missing O atom near the interface of amorphous ZrO2 with amorphous Al2O3, 5.4 Å deep in the a-ZrO2 layer measured from interface 1, bonded to 3 Zr by hybrid DFT (HSE06) (remark: one site in one model; a metastable level; the glass itself may hold the carrier; a lower structure may be missing; this method missed its lab check; includes rebonding) => vertical transition level relative to the a-ZrO2 valence band maximum, q = +1 → +2 2.74 eV, E_relax after vertical transition (+1 → +2) 1.48 eV, mass-weighted atomic displacement on charge capture or emission, ΔQ (+2/+1) 14.1 amu^½ Å